## MgAsP (space group Pna21)
DFT (r2SCAN) results
energy of formation: -0.4 eV per atom

## ZrTiF6 (space group Fm-3m)
DFT (PBE) results
energy of formation: -3.4 eV per atom

## NbSCl (space group R3m)
r²SCAN+rVV10 results
energy of formation: -1.5 eV per atom

## Rb₃Mo₂Cl₉ (space group P6₃/mmc)
r²SCAN+rVV10 results
energy of formation: -1.8 eV per atom

## K2Ni3Se4 (space group Fmmm), no spin
DFT (PBE) results
energy of formation: -0.6 eV per atom

## Co₃CdN (space group Pm3̄m)
DFT (PBE) results
energy of formation: 0.0 eV per atom

## Li₃PS₄ (space group P4̄3m)
hybrid DFT (HSE06) results
energy of formation: -1.1 eV per atom

## TlSrSe₂ (space group R3̄m), no spin
r²SCAN+rVV10 results
energy of formation: -1.2 eV per atom

## CaAlSi (space group P6̄m2)
DFT (r2SCAN) results
energy of formation: -0.4 eV per atom

## CoSbAs (space group P2₁/c)
DFT (PBE) results
energy of formation: -0.3 eV per atom

## BaMgPtSi₂ (space group P4/nmm)
DFT (r2SCAN) results
energy of formation: -0.7 eV per atom

## AsTeCl (space group Amm2)
r²SCAN+D4 results
energy of formation: -0.3 eV per atom

## In2Ti3TeO12 (space group P2)
DFT (r2SCAN) results
energy of formation: -2.4 eV per atom

## WFe₃B₂ (space group P6/mmm)
DFT (PBE) results
energy of formation: -0.2 eV per atom

## CsCuZnS₂ (space group Cmme)
DFT (r2SCAN) results
energy of formation: -0.9 eV per atom

## CoFeCl₆ (space group R3)
r²SCAN+U results
energy of formation: -0.9 eV per atom